First-principles data

We ran PBEsol ΔSCF on r²SCAN+rVV10 geometries on a surface Hf atom (bonded to 6 O, and to N of the adsorbate; 1.8 Å below the adsorbate-free surface's top heavy atom; one of 2 alike) beside the adsorbed product of the step O-Hf(C5H5)(NMe2)2* + O3 → O-Hf(NMe2)2(C5H5O3)* (earlier: HfCp(NMe2)3 binds at O-H and loses NMe2 as HNMe2) on hydroxylated monoclinic HfO$_{2}$(-111) surface (2.3 terminal OH/nm², 2.3 bridging OH/nm²) (θ = 0.76 nm⁻²) (remark: its lab check passed, but had no case like this; the product may have lower forms; less sure for a transition metal in a compound) and found that its core-level Hf 4f7/2 binding-energy shift (relative to the substrate's own line) is -0.04 eV.